At the r²SCAN+D3(BJ) level, Sn substituting for Sb (site 1 of 3) in SbTe (P-3m1) (1 in 24) shows a calculated energy gap between occupied and unoccupied states of 0.000 eV. At the DFT-r2SCAN level, the (100) surface of NbAgRb₂S₄ (Fddd) (4.4 Å film) shows an average nearest-neighbor distance of 2.554 Å, a film thickness (nucleus to nucleus) of 4.289 Å and a shortest interatomic contact of 2.096 Å. At the DFT-r2SCAN level, a neutral Ca vacancy in CaIrNi (C2/m) (36-atom cell, from the pure elements) shows an E_f of 2.59 eV. At the DFT-r2SCAN level, the (100) surface of Fe₂Ba₂OSe₂F₂ (I4/mmm) (8.2 Å film) shows a work function of 3.13 eV. At the DFT-PBEsol level, the point defect Pb_Al (next to 6 Al, 4 Ni and 4 Ru) in Al₃NiRhRu (P4mm) (8.33% Pb) shows a D(E) averaged from about 0.4 eV below to about 0.4 eV above E_F of 0.343 states/eV per atom. According to DFT-PBEsol, SnCd₃S₂Se₂ (Pmm2) has a volume of 21.9 Å3/atom. According to PBEsol+DMFT, the (010) surface of TiZnN₂ (Pna2₁) (13.0 Å film) has a largest long-lived d-shell local moment in the paramagnetic state of 0.025 μB and a max. d-shell μ_inst of 1.357 μB. According to PET-OMAD-S (machine-learned potential), WMoAl2 (P4mm) has a frequency of the lowest Γ-point optical mode (negative values denote imaginary frequencies) of 164.8 1/cm. At the mBEEF level, the (010) surface of AgPt₂Ru₃ (Cm) (6.8 Å film) (remark: doubtful: it includes the strain energy of another functional's geometry) shows a γ_surf of 2.15 J m⁻². At the r²SCAN+rVV10 level, the point defect Vac_O× (site 2 of 2) in CoPb₂TeO₆ (C2/m) (30-atom cell) shows a net spin magnetisation per cell of 9 μB and a largest atomic spin magnetic moment of 2.602 μB. According to DFT-PBEsol, Ru₂ScAs₂ (Fmmm) has a D(E) averaged from about 0.4 eV below to about 0.4 eV above E_F of 0.457 states/eV per atom. At the DFT-PBEsol level, the point defect Ti_Mg× in SnTiMg₂ (P4/mmm) (32-atom cell) shows a D(E) averaged from about 0.4 eV below to about 0.4 eV above E_F of 0.714 states/eV per atom. According to r²SCANh, Mn₃Ag₃Na₃Te₅S (Cm) (close pair) (remark: not the ground state; doubtful: it includes the strain energy of another functional's geometry) has a defect pairing energy (negative when pairing is favourable) of -0.275 eV. According to DFT-r2SCAN, the (110) surface of Ag2Cu7 (Immm) (8.4 Å film) has an average nearest-neighbor distance of 2.499 Å, a film thickness (nucleus to nucleus) of 6.566 Å and a shortest interatomic contact of 2.444 Å. According to DFT-HSE06, a (001) thin film of AlW (about 11 Å thick) has a work function of 3.93 eV. According to HISS, a sheet of PtSn2Nb2S10 (Cm) (1 layer) has an IP of 6.08 eV. According to DFT (LDA), Nb₂SrBa₃O₉ (P3̄m1) has a calculated largest gap near E_F of 3.027 eV and a calculated energy gap between occupied and unoccupied states of 3.027 eV. When Sn4Au (η, Aea2) is measured, the formation enthalpy is -0.0802 eV/atom (273 K). According to DFT-HSE06, eta-Sn₄Au (Ccce) (remark: doubtful: it includes the strain energy of another functional's geometry) has a ΔE_f of 0.00 eV atom⁻¹. At the DFT-PBEsol level, the point defect Vac_Nb× (site 5 of 7) in Rh₃Nb₁₃ (Amm2) (32-atom cell) shows a D(E) averaged from about 0.4 eV below to about 0.4 eV above E_F of 0.895 states/eV per atom. At the DFT-HSE06 level, Pb3STeSe (C2) shows an energy relative to the composition-weighted average of Pb₃SSe₂ and Pb₃STe₂ in their C2/m forms of 11.07 meV/atom. According to DFT-r2SCAN, SrBa₂Sb₂ (P3̄m1) has a harmonic mean of the directional hole effective masses of 0.327 m_0. At the MS-PBEl level, the (110) surface of TaTi₈ (I4/mmm) (12.2 Å film) (remark: doubtful: it includes the strain energy of another functional's geometry) shows a γ_surf of 1.74 J m⁻². According to DD-RSH-CAM, the point defect Cr_Mg in MgO (1 in 27) has a calculated energy gap between occupied and unoccupied states of 5.779 eV, a net spin magnetisation per cell of 4 μB and a largest atomic spin magnetic moment of 3.727 μB. According to DFT-HSE06, Y6SiS5 (C2/m) has a ΔE_f of -2.05 eV atom⁻¹.